First-principles data

rhombohedral Ga$_2$Al$_3$PBi$_4$ (space group R3m) | SevenNet-0 (machine-learned potential) | C$_{44}$ 13.23 GPa | ν$_H$ 0.353 | polycrystalline longitudinal elastic wave velocity v$_l$ 3.149 km/s | aggregate shear-wave velocity V$_S$ 1.502 km/s | θ$_D$ from elastic constants 161.2 K